CdV2O6 (cadmium metavanadate) in C2/m, No. 12 (using the ZnV2O6 cell parameters) was studied in HSE06 hybrid DFT, where its calculated smallest direct gap equals 3.954 eV.
MgCaSe2 in R-3m, No. 166 was studied in PET-OMAD-S (machine-learned potential), where its bulk modulus equals 53 GPa.
Within GAM, InCoRuSc in F-43m, No. 216 is found to have a density of states within about 0.2 eV of the Fermi level of 1.306 states/eV per atom, a mean Fermi velocity of 2.207 10⁵ m/s, a shear modulus (Hill average) of 70.29 GPa, a Young's modulus (Hill average) of 178.5 GPa, an elastic constant C11 of 199.5 GPa and an elastic constant C12 of 94.13 GPa.
Within r2SCAN meta-GGA, HgCs2SiSe4 in I-42m, No. 121 is found to have a lowest optical phonon at the zone centre (negative if imaginary) of 32.02 cm⁻¹.
Ru2WNbTa2 in Cmmm, No. 65 (pressurized to 5 GPa) was studied in DFT (PBEsol) (remark: without LO-TO splitting), where its top optical phonon equals 250 cm-1.
Within PET-OMat-S (machine-learned potential), Ni2Ag2AsP in P4mm, No. 99 is found to have a lowest optical phonon at the zone centre (negative if imaginary) of 47.90 cm⁻¹.
SnSiTe3 in P-31m was studied in r2SCAN+rVV10+SOC, where its density of states within about 0.4 eV of the Fermi level equals 0.331 states/eV per atom.
AlCdSbSe in R3m, No. 160 was studied in r2SCAN meta-GGA, where its lowest optical phonon at the zone centre (negative if imaginary) equals 44.60 cm⁻¹.
Within DFT (PBEsol), Cd2Mg2SSe3 in Amm2 is found to have a static permittivity of 8.7.
Within HSE06 hybrid DFT, Sr2KSbO in P4/mmm, No. 123 is found to have a calculated band gap of 1.14 eV.
Within DFT (PBEsol), HfPtZn4 in P6/mmm is found to have an elastic constant C33 of 240.9 GPa, an elastic constant C44 of 47.63 GPa, a Drude plasma energy (mean over directions) of 4.690 eV, a Drude plasma energy (in the basal plane) of 4.370 eV, a Drude plasma energy (along c) of 5.273 eV and a resistivity times mean free path, ρλ (mean over directions) of 16.33 10⁻¹⁶ Ω m².
Within DFT (PBEsol), CaAg3B in P-6m2 (on the lattice of CaPt3B) is found to have a resistivity times mean free path, ρλ (along c) of 5.728 10⁻¹⁶ Ω m².